First-principles data

formula & case & functional & distance from the Sb atom to its nearest neighbour, Ru (charge +1) [Å] & displacement of the Sb atom from the lattice site (charge +1) [Å] & distance from the Sb atom to its nearest neighbour, Ru (charge 0) [Å] & displacement of the Sb atom from the lattice site (charge 0) [Å] \\
\hline
B20 ruthenium monosilicide & substitutional Sb on the Si site (SbSi) & HSE06 & 2.47 & 0.06 & 2.51 & 0.01 \\